r2SCAN run on Rb2Zn3O4 [#15] finished: rigidity modulus = 31 GPa, Young's modulus E = 80 GPa
r2SCAN run on Sc2Zn3Ge [#26] finished: rigidity modulus = 68 GPa, Young's modulus E = 163 GPa
r2SCAN+rVV10 run on NaBiSeS [#12] finished: rigidity modulus = 23 GPa, Young's modulus E = 57 GPa
r2SCAN+rVV10 run on Nb2Se [#12] finished: rigidity modulus = 62 GPa, Young's modulus E = 162 GPa
r2SCAN run on Sm2Mo2C3 [C2/m] finished: rigidity modulus = 96 GPa, Young's modulus E = 238 GPa
r2SCAN+rVV10 run on Pd5HgSb [#123] finished: rigidity modulus = 43 GPa, Young's modulus E = 118 GPa
r2SCAN run on Sr2InGe [P21/m] finished: rigidity modulus = 25 GPa, Young's modulus E = 61 GPa
r2SCAN+rVV10 run on Sc6CoCu5 [Immm] finished: rigidity modulus = 45 GPa, Young's modulus E = 117 GPa